- C<sub>6</sub>F<sub>6</sub> in P2<sub>1</sub>/c: HSE06+D3 mean distance from the F site to its first shell of neighbours 1.331 Å